compound, space group, case, functional, remark, result
C, Fd-3m, "Sn on C's site next to interstitial C, charge -2", r2SCAN, such values missed their lab check; one k-point can split like atoms by about 0.3 eV, "initial-state C 1s core-level binding energy shift relative to the pristine crystal for an atom 1.1 Å from the defect center -4.89 eV; initial-state C 1s core-level binding energy shift relative to the pristine crystal for an atom 1.2 Å from the defect center -6.86 eV; initial-state C 1s core-level binding energy shift relative to the pristine crystal for an atom 1.3 Å from the defect center -5.99 eV; initial-state EB(defective) − EB(pristine) for C 1s, averaged over 2 atoms 2.1 Å from the defect center -2.00 eV; initial-state EB(defective) − EB(pristine) for C 1s, averaged over 2 atoms 2.2 Å from the defect center -2.43 eV; initial-state ΔEB(C 1s) w.r.t. perfect crystal (avg. of 2 atoms at r = 2.6 Å from defect center, lower-valued of 2 site types at this r) -3.08 eV"
4H-SiC, P63mc, "Al on Si's site next to F on C's site, 4H polytype, charge 0, on the C site with 4 Si at 1.89 Å and the Si site with 4 C at 1.89 to 1.90 Å", r2SCAN, such values missed their lab check, "initial-state EB(defective) − EB(pristine) for C 1s, averaged over 2 atoms 3.2 Å from the defect center 0.39 eV; initial-state EB(defective) − EB(pristine) for Si 2p, averaged over 2 atoms 3.6 Å from the defect center -0.15 eV; initial-state Si 2p core-level binding energy shift relative to the pristine crystal for an atom 3.8 Å from the defect center -0.07 eV; initial-state C 1s core-level binding energy shift relative to the pristine crystal for an atom 3.9 Å from the defect center 0.46 eV; initial-state Si 2p core-level binding energy shift relative to the pristine crystal for an atom 5.4 Å from the defect center 0.25 eV"